Hf3ZrSSe7, atomically thin sheet
functional: HSE03
E_vac − E_CBM: 4.97 eV

InPS2Te2 (C2), -2% biaxial strain in the (001) plane
functional: PBE+D3(BJ)
strain component in the direction normal to (001): 1.813 %

orthorhombic ScB5P6 (Amm2)
functional: r²SCAN
electronic density of states near the Fermi level (within about 0.4 eV): 0.190 states/eV per atom

tetragonal CuNi (P4/nmm)
functional: GGA-PBE
c-axis Drude plasma frequency: 5.201 eV
directionally averaged resistivity–mean free path product: 7.345 10⁻¹⁶ Ω m²
in-plane ρ0 × λ (⊥ c): 6.731 10⁻¹⁶ Ω m²
c-axis resistivity–mean free path product: 8.985 10⁻¹⁶ Ω m²

orthorhombic Sr4Cr2InO9 (Fmm2)
functional: PBE+U
magnetic moment: 0.31 μ_B/atom

trigonal In2AlAs3 (P3m1), lattice fixed to that of In2AlP3
functional: HSE
calculated smallest valence-to-conduction band gap at the same k-point: 1.494 eV

orthorhombic MgZn3S4 (Pmm2)
functional: LAK
hole conductivity effective mass (directional harmonic mean): 0.518 m0

rhombohedral arsenic
functional: PET-OMAD-S (machine-learned potential)
minimum optical phonon frequency ω_min at the Γ point (imaginary modes negative): 144.5 cm⁻¹